formula & symmetry & system & method & remark & result \\
\hline
zinc-blende gallium monoarsenide & - & substitutional germanium impurity at the arsenic site, most favourable atomic arrangement for each defect charge & r²SCAN & - & principal value of the isotropic elastic dipole tensor, P, for q = -1 and E$_F$ = E$_{VBM}$ (positive = expansive) 0.6 eV \\
B2 ruthenium monoaluminide & Pm$\bar{3}$m, no. 221 & substitutional tin impurity at the aluminum site & RPBE & not checked against measurements & principal value of the isotropic elastic dipole tensor, P (positive = expansive) 8.4 eV \\
zinc-blende indium monophosphide & - & phosphorus monovacancy, most favourable atomic arrangement for each defect charge & HSE & - & principal value of the isotropic elastic dipole tensor, P, for q = +3 and E$_F$ = E$_{VBM}$ (positive = expansive) 12.6 eV \\
rock-salt titanium(III) nitride & - & nitrogen monovacancy & GGA-PBEsol & not checked against measurements & principal value of the isotropic elastic dipole tensor, P (positive = expansive) -0.6 eV \\
c-elemental silicon & - & vanadium interstitial, most favourable atomic arrangement for each defect charge & DD-r²SCAN & - & principal value of the isotropic elastic dipole tensor, P, for q = +2 and E$_F$ = E$_{VBM}$ (positive = expansive) 5.1 eV \\
gold & Fm$\bar{3}$m, no. 225 & platinum substitutional & GGA-PBEsol & this method missed its lab check & principal value of the isotropic elastic dipole tensor, P (positive = expansive) -2.5 eV \\
fcc Ir & Fm-3m & Fe on Ir's site & RPBE & the same calculation in PBEsol missed its lab check & principal value of the isotropic elastic dipole tensor, P (positive = expansive) -4.0 eV \\
zinc-blende Si$_{0.5}$Ge$_{0.5}$ & - & substitutional osmium impurity at the silicon site, ordered alloy, lowest-energy configuration for each charge state & HSE & the same atoms are lower as another defect; not checked against measurements & principal value of the isotropic elastic dipole tensor, P, for q = 0 (positive = expansive) 0.1 eV \\